Compound; Symmetry; System; Theory; Remark; Surface energy [J/m2]; lab value
hexagonal KSrCO3F; P-6m2; (11-20) facet, 10.5 Å thick film; SevenNet-l3i5+D3(BJ) (machine-learned potential); -; 0.6; -
rock-salt SnSe; Fm-3m; (110) facet, 6.3 Å thick film; r2SCAN+rVV10; doubtful: it includes the strain energy of another functional's geometry; 0.7; -
monoclinic Sc2GeHfO7; Cm; (010) facet, 13.2 Å thick film; BLYP; doubtful: it includes the strain energy of another functional's geometry; 1.0; -
NbRu2Al; P4/mmm; (110) surface, 4.3 Å film; DFT (LDA); -; 2.5; -
cubic ruthenium phosphide (Ru2P); Fm-3m; (111) facet, 15.8 Å thick film; DFT (LDA); doubtful: it includes the strain energy of another functional's geometry; 2.2; -
monoclinic tungsten molybdenum silicide (WMoSi4); C2/m; (100) facet, 11.7 Å thick film; DFT-PBEsol; doubtful: it includes the strain energy of another functional's geometry; 2.8; -
cubic Mg2Ge; -; (111) facet, 14.8 Å thick film; PBEsol+D3(BJ); -; 1.0; -
cubic Li; Fm-3m; (001) facet, 4.3 Å thick film; MEAM (force field); -; 0.4; -
rutile-type MgF2; -; (001) facet, 4.6 Å thick film; DFT (LDA); -; 1.4; -
orthorhombic Al2SeS; Pmn21; (100) facet, 5.6 Å thick film; DFT (r2SCAN); doubtful: it includes the strain energy of another functional's geometry; 0.7; -
CoNiGeSi; P21/m; (001) surface, 5.8 Å film; DFT (r2SCAN); doubtful: it includes the strain energy of another functional's geometry; 1.8; -
trigonal cadmium mercury selenide (CdHgSe2); P3m1; (11-20) facet, 6.6 Å thick film; MACE-MPA-0+D3(BJ) (machine-learned potential); -; 0.4; -
orthorhombic yttrium scandium nitride (YSc2N3); Cmcm; (001) facet, 7.0 Å thick film; DFT-PBE; -; 1.0; -
tetragonal cobalt palladium germanide (CoPdGe); P4/nmm; (100) facet, 3.6 Å thick film; PET-OMat-S (machine-learned potential); -; 1.4; -
high-temperature clinoenstatite (MgSiO3); C2/c; (001) surface, 9.8 Å film; PET-OMat-S (machine-learned potential); -; 1.1; -
tetragonal Mn2As; -; (001) facet, 6.3 Å thick film; DFT-PBE; -; 1.1; -
phenacite-type Ge3N4; -; (0001) facet, 7.7 Å thick film; PET-OMAD-S (machine-learned potential); -; 2.1; -
rhombohedral Pd-Au compound PdAu; R-3m; (10-10) facet, 5.7 Å thick film; PET-OMAD-S (machine-learned potential); -; 1.5; -
rhombohedral PbSnSTe; R3m; (11-20) facet, 6.6 Å thick film; PW91; doubtful: it includes the strain energy of another functional's geometry; 0.3; -
orthorhombic cobalt nickel silicide (Co2NiSi6); Immm; (100) facet, 7.6 Å thick film; DFT-PBE; -; 1.6; -
PtNiSi2; Pmn21; (100) surface, 7.0 Å film; PET-OMat-S (machine-learned potential); -; 1.5; -
AlTaO4; Pbcn; (010) surface, 11.3 Å film; SevenNet-0+D3(BJ) (machine-learned potential); -; 1.5; -
orthorhombic titanium cobalt silicide (TiCoSi); Pnma; (001) facet, 6.9 Å thick film; PET-OMat-S (machine-learned potential); -; 2.5; -
Rh2O3(II)-type In2O3; -; (010) facet, 8.3 Å thick film; DFT (r2SCAN); -; 1.6; -
orthorhombic ZnSb; -; (010) facet, 3.8 Å thick film; PET-OMAD-S (machine-learned potential); -; 0.4; -
wurtzite ZnTe; P63mc; (10-10) facet, 3.8 Å thick film; RPBE+D3; doubtful: it includes the strain energy of another functional's geometry; 0.3; ZnTe (F-43m): surface energy = 0.56 J/m² ((110) face, fracture energy, fracture experiments)
tetragonal gallium tin telluride (GaSnTe2); P4/mmm; (110) facet, 6.1 Å thick film; PET-MAD-S 1.6 (machine-learned potential); -; 0.2; -
WMoC2; P-3m1; (10-10) surface, 5.1 Å film; DFT-PBE; -; 2.4; -
tetragonal Y-Pt-Zn compound Y2PtZn; P4/mmm; (110) facet, 7.5 Å thick film; PET-OMat-S (machine-learned potential); -; 1.0; -
monoclinic TiTaGe2Si2; C2; (100) facet, 10.6 Å thick film; DFT (LDA); doubtful: it includes the strain energy of another functional's geometry; 2.0; -
rhombohedral NaNCO; R3m; (11-20) facet, 5.2 Å thick film; DFT-PBE; doubtful: it includes the strain energy of another functional's geometry; 0.2; -
monoclinic barium zinc oxide (Ba2ZnO3); C2/c; (001) facet, 6.2 Å thick film; DFT (LDA); doubtful: it includes the strain energy of another functional's geometry; 1.1; -